Computed values

With PBEsol, we obtain for ordered Sn0.25Si0.75C [P-43m] (at a pressure of 8 GPa) a min. optical phonon freq. at Γ (imag. as negative) of 217.4 cm-1, a ⟨ε∞⟩ of 7.917, a long-wavelength refractive index n∞ averaged over polarisation directions of 2.814 and a birefringence (ne − no) of 0.000. With PET-OMat-S (machine-learned potential), we obtain for SnGe2Si5 [P3m1] (+0.8% biaxial strain in the (0001) plane) a cell volume per atom of 23.2 A^3/atom. With r2SCAN, we obtain for V2O5 (vanadium pentoxide) [P21/c] a hole eff. mass (directional harmonic avg.) of 3.478 m_e. Calculations on SnSi5 [P3m1] (biaxially strained by +1% in the (0001) plane) with PBE yield a unit cell dimension a of 4.042 angstrom, a c lattice constant of 9.809 angstrom, a calculated density of 3.101 g cm⁻³, an average distance from each atom to its closest neighbor of 2.407 angstrom, a minimum first-shell coordination distance d_min of Sn of 2.539 angstrom and a first-shell Sn bond distance (max.) of 2.621 angstrom. Calculations on In2Al5As5Sb2 [R3m] with LDA yield a cell volume per atom of 25.5 A^3/atom. Calculations on AlNa2BC2 [P-6m2] with PBEsol yield a heat of formation of 0.41 eV atom⁻¹. Calculations on Al2BN3 [P3m1] (at a pressure of 2 GPa) with r2SCAN (remark: doubtful) yield an average electron effective mass of 0.65 m_e. Calculations on BiMnO3 [R3m] (-1% biaxial strain in the (11-20) plane) with PET-OMat-S (machine-learned potential) yield a cell volume per atom of 13.1 A^3/atom. Calculations on Sn4Ge2Se3Te3 [P3m1] with PET-OMat-S (machine-learned potential) yield a heat of formation of -0.30 eV atom⁻¹. Calculations on HfFe2PbO6 [R32] with WC (remark: not the ground state; doubtful: it includes the strain energy of another functional's geometry) yield a heat of formation of -1.88 eV atom⁻¹. Calculations on W3Ag [R-3m] with EAM (force field) yield a VRH shear modulus G of 111.8 GPa, a modulus of elasticity (Hill average) of 293.4 GPa, an elastic tensor component C11 of 421.7 GPa, an elastic tensor component C12 of 185.3 GPa, an elastic tensor component C13 of 172.3 GPa and an elastic tensor component C33 of 435.6 GPa. With CHGNet 0.3.0 (machine-learned potential), we obtain for PdCo4Fe5 [P4/mmm] (biaxially strained by -1% in the (001) plane) a cell volume per atom of 11.7 A^3/atom. With rigid-ion Morse (force field), we obtain for ZnCoO2 [P3m1] (remark: without LO-TO splitting) a highest phonon wavenumber at q = 0 (without LO–TO splitting) of 652 cm-1. With PBE, we obtain for AgAu [P-6m2] (remark: doubtful) an electronic DOS in a window of about ±0.2 eV centered on the Fermi energy of 0.303 states/eV per atom and a ΔE relative to the CuPt-type structure of 8.73 meV per atom. With r2SCAN+rVV10, we obtain for TiSi (titanium monosilicide) [Cmmm] an electronic DOS in a window of about ±0.2 eV centered on the Fermi energy of 0.534 states/eV per atom. Calculations on LaScO3 [P3m1] with LDA yield an average electron effective mass of 1.02 m_e. With optB88-vdW, we obtain for Sn2GeAl5 [P3m1] (remark: doubtful: it includes the strain energy of another functional's geometry) a heat of formation of 0.12 eV atom⁻¹. With LDA, we obtain for Au2Sc3CsTe6 [C2/m] (uniaxially strained by +0.75% along [010]) a unit cell dimension a of 17.28 angstrom, a lattice parameter b of 4.177 angstrom, a c lattice constant of 10.31 angstrom, a calculated density of 6.827 g cm⁻³, an average distance from each atom to its closest neighbor of 2.856 angstrom and a minimum first-shell coordination distance d_min of Sc of 2.810 angstrom. Calculations on 4H hexagonal silver with PBEsol yield a min. optical phonon freq. at Γ (imag. as negative) of 52.54 cm-1. Calculations on CoZnF4 [Cmmm] with mBJ (remark: doubtful) yield a hole eff. mass (directional harmonic avg.) of 9.033 m_e. Calculations on ordered AlSb0.6As0.4 [I-4m2] with PBE yield a heat of formation of -0.27 eV atom⁻¹. With HSE06@PBE, we obtain for ordered In0.5Ga0.5P [Pmn21] (biaxially strained by -0.75% in the (001) plane) a calculated Eg of 1.57 eV. When unstrained In0.5Ga0.5P (phase not stated) is measured, the band gap is 1.86 eV (lattice-matched to GaAs; varies with ordering). Calculations on Ti3SrBa2O9 [Cm] with rigid-ion Morse (force field) (remark: doubtful) yield a B0 of 164 GPa. With PBE, we obtain for AgLaOSe [P3m1] a cell volume per atom of 23.9 A^3/atom.